Calculated properties

Task: estimate the r2SCAN meta-GGA result for Bi2InS4 (Pbam).
Answer: nearest-neighbour In–S distance 2.64 angstrom and nearest-neighbour Bi–S distance 2.68 angstrom

Q: What does r2SCAN meta-GGA give for CsCrP2S7 (C2, #5)?
A: The nearest-neighbour P–S distance is 2.02 angstrom, the nearest-neighbour Cr–S distance is 2.42 angstrom and the nearest-neighbour Cs–S distance is 3.59 angstrom.

Q: What does HSE06 hybrid DFT give for γ-NaFeO2?
A: The ε∞ is 3.45, the optical refractive index is 1.86, the refractive index anisotropy (Δn) is 0.046, the below-gap reflectance is 0.090 and the electronic polarizability volume is 5.96 Å³ per formula unit.

Task: estimate the r2SCAN meta-GGA result for Cu2SiSe3 (Cc, #9) (temperature: 300 K).
Answer: cubic anharmonic force as a percentage of the harmonic force at classical thermal displacements 22 and percentage contribution of four-phonon processes to the scattering of heat-carrying phonons 13

Task: estimate the r2SCAN meta-GGA result for Cu4HfSe4 (I-42m, #121).
Answer: refractive index n⊥ for polarisation normal to c 2.858 and refractive index for light polarized along the c axis 2.870

Task: estimate the r2SCAN meta-GGA result for Ca2AgBiS4 (Fmm2, #42) (remark: signs depend on the cell's orientation).
Answer: piezoelectric matrix element d15 (strain-charge form) 58.5 pC/N, piezoelectric matrix element d24 (strain-charge form) 23.4 pC/N, piezoelectric matrix element d31 (strain-charge form) 7.9 pC/N, piezoelectric matrix element d32 (strain-charge form) -2.9 pC/N and piezoelectric matrix element d33 (strain-charge form) 15.8 pC/N

Q: What does r2SCAN meta-GGA give for chalcopyrite CuGaS2 (I-42d, #122)?
A: The maximum Pockels coefficient r_max is 2.14 pm/V, the maximum electro-optic figure of merit n³r is 43.4 pm/V and the highest n³r normalized by the relative permittivity in the field direction is 4.47 pm/V.

Task: estimate the PBEsol+U result for CaCuF4 (I4/mcm, #140).
Answer: low-frequency dielectric constant 7.5